compound	system	theory	remark	result
the reaction Ru(Me-amd)2(CO)2* → Ru(Me-amd)2(CO)* + CO* on Ru(10-15) precovered with 11.8 H per nm²	1.69 nm² cell, Me-amd: N,N'-dimethylacetamidinate	harmonic transition-state theory on rev-vdW-DF2	this method missed its lab check on clean surfaces' barriers; an adsorbed state may be short-lived; DFT didn't follow the whole path; may be too fast, as any rise to the separated fragments isn't counted	log₁₀ of the forward rate constant k_f (s⁻¹) at 200 °C 8.3; log₁₀ of the forward rate constant k_f (s⁻¹) at 300 °C 9.1; log₁₀ of the forward rate constant k_f (s⁻¹) at 400 °C 9.7
surface reaction MoO(C6H6)_ads → MoO_ads + C6H6_ads over Mo(110)	-	harmonic transition-state theory on RPBE//rev-vdW-DF2	an adsorbate's ring lies on the surface, and has nearly left its metal; the saddle has no imaginary mode on a rigid slab	log₁₀ of the forward rate constant k_f (s⁻¹) at 200 °C 6.6; log₁₀ of the forward rate constant k_f (s⁻¹) at 300 °C 7.7; log₁₀ of the forward rate constant k_f (s⁻¹) at 400 °C 8.4
the reaction Rh(hfac)(CO)2* + H* → Rh(CO)2* + Hhfac* on Rh(100)	Hhfac: hexafluoroacetylacetone (enol), hfac: hexafluoroacetylacetonate	harmonic transition-state theory on rev-vdW-DF2	this method missed its lab check on barriers	log10 k_fwd (s⁻¹ per site, unit coverages) at 200 °C -1.7; log10 k_fwd (s⁻¹ per site, unit coverages) at 300 °C 1.0; log10 k_fwd (s⁻¹ per site, unit coverages) at 400 °C 3.0; log10 of the reverse rate coefficient in s⁻¹ per surface site at 300 °C, for unit coverages of the reacting species 2.7
reaction Ir(C2H4)2(Cp)* → Ir(C2H4)(Cp)* + C2H4* on Ir(211) precovered with 7.7 CO per nm²	1.82 nm² cell	harmonic transition-state theory on RPBE//rev-vdW-DF2	may be too fast, as any rise to the separated fragments isn't counted; the reactant is unbound in this method, so this means little	log₁₀ of the forward rate constant k_f (s⁻¹) at 200 °C 12.2; log₁₀ of the forward rate constant k_f (s⁻¹) at 300 °C 12.4; log₁₀ of the forward rate constant k_f (s⁻¹) at 400 °C 12.5